r2SCAN predicts that hexagonal Sc$_6$Co$_2$Ge [P-62m, #189] has a shear modulus of 23 GPa and a Young's modulus of 63 GPa.
r2SCAN gives hexagonal ZrCrAs [P-62m, #189] a shear modulus of 69 GPa and a Young's modulus of 173 GPa.
r2SCAN gives orthorhombic DyThNi$_4$ [Pmmm, #47] a shear modulus of 17.4 GPa and a Young's modulus of 49.9 GPa.
r²SCAN+U+rVV10 gives NiP4O11 [P21/c] a shear modulus of 34 GPa and a Young's modulus of 78 GPa.
r²SCAN+rVV10 predicts that beta-LiAsSe$_2$ has a shear modulus of 18 GPa and a Young's modulus of 43 GPa.
r²SCAN+rVV10 predicts that tetragonal Ba$_4$P$_2$O [I4/mmm, #139] has a shear modulus of 24 GPa and a Young's modulus of 62 GPa.
r2SCAN gives monoclinic C$_6$H$_5$N$_3$ [P2$_1$/m, #11] a shear modulus of 3 GPa and a Young's modulus of 7 GPa.
r2SCAN predicts that tetragonal Ti$_2$MoCd [P4/mmm, #123] has a shear modulus of 43 GPa and a Young's modulus of 117 GPa.
r2SCAN predicts that monoclinic Y$_2$IrGe$_2$ [C2/m, #12] has a shear modulus of 58 GPa and a Young's modulus of 148 GPa.
r²SCAN+rVV10 predicts that rhombohedral Zr$_3$TaSe$_8$ [R-3m, #166] has a shear modulus of 20 GPa and a Young's modulus of 50 GPa.
r2SCAN gives cubic TaRe [Pm-3m, #221] a shear modulus of 160 GPa and a Young's modulus of 407 GPa.
r2SCAN gives cubic Co$_2$AlGe [Fm-3m, #225] a shear modulus of 96 GPa and a Young's modulus of 247 GPa.